Crystal, Case, Theory, Remark, E_rel with respect to H_ads [eV]
subsurface H interstitial in W(110), "weakest-bound H at 15.8 atoms/nm² (9/cell), most stable subsurface site at depth ≤ 2.15 Å, others still adsorbed", r²SCAN+rVV10 on rescaled rev-vdW-DF2 geometries, "the same calculation in rev-vdW-DF2 missed its lab check on pure metals; metastable, as a structure with another adatom moved lies lower", 1.22